Calculated properties

- SiO2(101) surface in the α-cristobalite phase with a silanol number of 4.9 OH/nm² (single silanols), etch step (*O)3Si(SH) + HF(g) → (*O)2SiF(SH) + *OH (HF breaking the Si-O back bond), simulation cell of 1.63 nm²: transition-state theory on HSE06-D3(BJ)//r2SCAN+rVV10 (remark: r2SCAN+rVV10 missed its lab check on barriers) log10 of the rate of crossing the barrier in s⁻¹ (from the gas at 1 Torr, per free site, 25 °C) -12.8, log10 of the rate of crossing the barrier in s⁻¹ (from the gas at 1 Torr, per free site, 250 °C) -6.4, log10 of the rate of crossing the barrier in s⁻¹ (from the gas at 1 Torr, per free site, 600 °C) -3.0, log10 of the rate constant of crossing the barrier in s⁻¹ (from the adsorbed state, 25 °C) -11.2, log10 of the rate constant of crossing the barrier in s⁻¹ (from the adsorbed state, 250 °C) -1.3, log10 of the rate constant of crossing the barrier in s⁻¹ (from the adsorbed state, 600 °C) 3.9
- Cl-covered Si(001)-2×1, with one C atom just under the site, reaction GeH4(g) + Cl* → H* + GeH3Cl(g) (exchange with a surface group; the two bonds swap partners) at a surface Si atom, 2.36 nm² cell: transition-state theory on r2SCAN+rVV10 (remark: not checked against measurements) log10 of the rate of crossing the barrier in s⁻¹ (from the gas at 1 Torr, per free site, 400 °C) -8.6, log10 of the rate of crossing the barrier in s⁻¹ (from the gas at 1 Torr, per free site, 600 °C) -5.9, log10 of the rate of crossing the barrier in s⁻¹ (from the gas at 1 Torr, per free site, 800 °C) -4.2, log10 of the rate of crossing the barrier in s⁻¹ (from the gas at 1 Torr, per free site, 1000 °C) -3.1